Calculated properties

revTPSS predicts that orthorhombic ZrSiO$_{4}$ (zirconium silicate) [Cmmm, #65] has a theoretical energy gap of 1.46 eV. Measurements on ZrSiO4 (amorphous) find a band gap of 6.0 eV.